{"compound": "gaseous BMe2(nPr)", "method": "PBE0-D3(BJ)", "shortest B-C bond in the coordination sphere of the central atom [Å]": 1.568, "max. B-C bond length (central atom to ligand) [Å]": 1.571, "intrinsic atomic orbital charge on the central B [e]": 0.40, "net atomic charge of the central boron atom by Bader partitioning [e]": 2.00}